Calculated properties

CuBSSe (Cc) / PBEsol (remark: doubtful) / static dielectric constant 10
orthorhombic BaBrSe (Immm), on the lattice of BaSeI / PBEsol / static dielectric constant 10
Ca2CdWO6 (R3) / r2SCAN+D3(BJ)-ATM / static dielectric constant 17
LaHSe2 (P21/m), on the lattice of LaHS2 / r2SCAN / static dielectric constant 11
MgBiO3 (R-3) / r2SCAN+D4 / static dielectric constant 22
cubic AlH6K2Li (Fm-3m) / r2SCAN / static dielectric constant 9
cubic CdTe, +3.38% shear strain between [001] and [110] / PBEsol (remark: doubtful) / static dielectric constant 12; vs measured: unstrained CdTe (zincblende, F-43m): static permittivity = 10.2 (300 K)
tetragonal ordered In0.2Al0.8As0.8Sb0.2 (I-4m2) / r2SCAN / static dielectric constant 11